Simulation summary

Si (Fd-3m), recoiling Si atom, bonded to 4 Si, 144-atom cell at 0 K, kicked along [0.69 1 -0.38], 54° from pointing at a bonded neighbour, on a line that passes 1.2 Å from the Si atom 4.3 Å ahead, one trajectory after a recoil of 11.9 eV by r²SCAN molecular dynamics -> recoil atom kinetic energy after 3.75 fs 11.27 eV, recoil atom kinetic energy after 5.03 fs 10.85 eV, recoil atom kinetic energy after 7.67 fs 9.87 eV, recoil atom kinetic energy after 11.87 fs 8.47 eV, recoil atom kinetic energy after 16.39 fs 7.51 eV, recoil atom kinetic energy after 24.54 fs 5.98 eV
SiGe (#216), Si primary knock-on atom (PKA), struck atom bonded to 4 Ge, 20.6 eV transferred, single event, 144 atoms per cell, 0 K, initial momentum ~3° off [110] and 38° off the direction to a bonded atom, Si lying 3.9 Å downrange at a lateral offset of 0.2 Å by r²SCAN molecular dynamics -> recoil atom kinetic energy after 3.81 fs 19.29 eV, recoil atom kinetic energy after 4.79 fs 18.55 eV, recoil atom kinetic energy after 7.86 fs 15.55 eV, recoil atom kinetic energy after 11.23 fs 13.00 eV, recoil atom kinetic energy after 17.22 fs 13.09 eV, recoil atom kinetic energy after 24.49 fs 11.23 eV